DFT results

Crystal, Space group, System, Functional, Remark, Result
monoclinic Sn2GeSi, #11, "(001) face, 14.0 Å film, hydrogen-capped", r2SCAN meta-GGA, -, E_vac − E_CBM 3.99 eV
KH, Fm-3m, "Na substituting for K, 1 in 16", PET-OMAD-S (machine-learned potential), -, substitution energy 0.23 eV
BaFeRhP2, I-4m2, -, MACE-MPA-0 (machine-learned potential), -, second-order elastic constant C44 34.18 GPa; Poisson's ratio (Voigt–Reuss–Hill average) 0.278; longitudinal sound velocity vl (polycrystalline) 4.597 km/s; S-wave velocity of the polycrystalline material 2.551 km/s; Debye temperature ΘD from the average sound velocity 315.4 K
orthorhombic Mo2NiCrB2, #30, -, HISS, doubtful: it includes the strain energy of another functional's geometry, ΔH_mix relative to CrMoB (P4/nbm) and NiMoB (P4/nbm) 17.13 meV atom⁻¹
orthorhombic Zn2MgS3, #44, "(010) face, 17.4 Å film", WC, doubtful: it includes the strain energy of another functional's geometry, E_surf 0.51 J/m²
RhPd5, Cmmm, "(010) surface, 17.4 Å film", r2SCAN meta-GGA, -, E_surf 1.69 J/m²
monoclinic PbCdCs2O4, #10, -, DFT (PBEsol), -, volume per atom 17.6 A^3/atom
orthorhombic Co2YLa, #38, -, OFR2, -, density of electronic states g(E) within roughly 0.2 eV on either side of the Fermi level 0.974 states/eV per atom; mean Fermi velocity ⟨vF⟩ 1.762 10⁵ m/s
BeHg3Te3S, R3m, -, r2SCAN meta-GGA, -, volume per atom 29.4 A^3/atom
orthorhombic PdNaKS2, #36, "(010) face, 11.0 Å film", HISS, -, E_vac − E_VBM 4.59 eV
trigonal Ga6Ni2Co, #164, "(10-10) face, 10.4 Å film", r2SCAN meta-GGA, -, vacuum work function 4.50 eV
trigonal HfSeTe, #164, "2D slab, 3 layers", rev-vdW-DF2, -, cleavage energy 0.34 J/m²
rhombohedral RhKO2, #166, "oxygen-site nitrogen, 7.14% N", r2SCAN meta-GGA, doubtful, theoretical largest energy gap near the Fermi level 0.895 eV
orthorhombic CuCa2O3, #71, "(100) face, 6.5 Å film", r2SCAN meta-GGA, -, vacuum work function 2.85 eV
HfTaGe, Pnma, -, DFT-LDA, -, density of electronic states g(E) within roughly 0.4 eV on either side of the Fermi level 0.503 states/eV per atom
monoclinic ThK4O4, #12, "(010) face, 7.5 Å film", r2SCAN meta-GGA, -, E_surf 0.60 J/m²
trigonal LaBSiO5, #144, "neutral interstitial oxygen, 24-atom cell", HSE06 hybrid DFT, -, maximum change in position of a host atom 0.770 Å
hexagonal Zn2Pd3Hf3, #193, -, HSE06 hybrid DFT, "doubtful: the average over energy may be far from the value at the Fermi level itself, and can even change the other way", density of electronic states g(E) within roughly 0.4 eV on either side of the Fermi level 0.511 states/eV per atom
HfTiNi2, P21/m, -, r2SCAN meta-GGA, -, volume per atom 14.8 A^3/atom
Ge4STe3, Cm, "Sb substituting for Te (site 1 of 4), 1 in 12", r2SCAN meta-GGA, -, substitution energy 0.63 eV
V5Mo3, P4/mmm, "(110) surface, 6.4 Å film", r2SCAN+rVV10, -, E_surf 3.13 J/m²
Bi2Se2Te, Immm, "(010) surface, 8.7 Å film", optB88-vdW, -, E_vac − E_CBM 5.13 eV
tetragonal SnLaO, #129, "oxygen-site nitrogen, 1 in 8", HSE06 hybrid DFT, doubtful, density of electronic states g(E) within roughly 0.4 eV on either side of the Fermi level 0.249 states/eV per atom
1T-ZrTe2, #164, "zirconium-site titanium, 25% Ti", SCAN, -, density of electronic states g(E) within roughly 0.4 eV on either side of the Fermi level 0.318 states/eV per atom